Q: What does DFT (r2SCAN) give for GaInZn2O5 (P63/mmc)?
A: The average volume per atom is 12 A^3/atom.

Task: estimate the DFT (r2SCAN) result for the H interstitial in Sn5Pt3La2 (Cmc21).
Answer: binding energy of an extra hydrogen atom to the host lattice -0.40 eV, volume change on inserting one H atom 4.3 Å3 and M_tot(host cell + one H atom) − M_tot(host cell) 0.00 μB